* ordered Sr₀.₅Ca₀.₅I₂ (P2/m), +2% biaxial strain in the (100) plane, other dimensions held: rVV10 (remark: without LO-TO splitting) maximum zone-center phonon frequency (no LO-TO splitting) 180 cm⁻¹
* HgKPSr (F-43m): PBEsol (remark: without LO-TO splitting) maximum zone-center phonon frequency (no LO-TO splitting) 162 cm⁻¹
* HPbSeCl (C2/m), -1.5% biaxial strain in the (001) plane: r2SCAN+rVV10 wavenumber of the lowest-lying optical phonon at the Brillouin zone centre (negative if imaginary) 30.85 cm⁻¹
* Hf₂S₄Se₂Sn (P-3m1), +1.8% shear strain between [0001] and [1-100]: HSE06+D3 calculated energy band gap 1.23 eV